the gas-phase dissociation CoHCl2⁺ (rearranged) → CoCl2⁺ + H | ωB97M-V//ωB97X-D3(BJ) (remark: not checked against measurements) | dissociation energy at 0 K 3.82 eV
gas-phase dissociation Cp⁺ → C5H4 (SMILES [C]1C=CC=C1) + H⁺, parent molecule: cyclopentadienyl radical | ωB97M-V//ωB97X-D3(BJ) (remark: not checked against measurements) | dissociation energy at 0 K 9.98 eV